Calculated properties

| compound | space group | case | method | remark | formation energy with Fermi level in mid gap [eV] |
|---|---|---|---|---|---|
| ordered In0.875Ga0.125P | F-43m | P antisite on the Ga site, growth conditions most conducive to defect formation | r²SCAN+rVV10 with HSE06 band edges | further charges may be stable | 1.59 |
| BiSbTe3 | P2/m | Bi-site La, growth conditions most conducive to defect formation | r²SCAN+rVV10 with HSE06 band edges | - | 0.73 |
| Ba2Sr3As4 | P2_1/c | As-site Si, site 4e, (x, y, z) = (0.0, 0.11, 0.61), μ limit with the lowest defect E_form | r²SCAN+rVV10 with HSE06 band edges | - | 0.48 |
| CdC4N2H4Cl2 | C2/m | Se on Cl's site, in equilibrium with the phases into which the crystal would decompose | r²SCAN+rVV10 with HSE06 band edges | - | 1.86 |